{"formula": "Ag6AsPS6", "sg": "R3", "xc": "HSE06", "remark": "doubtful: it includes the strain energy of another functional's geometry", "energy of mixing from Ag3AsS3 and Ag3PS3 in the R3c structure [meV/atom]": 0.607}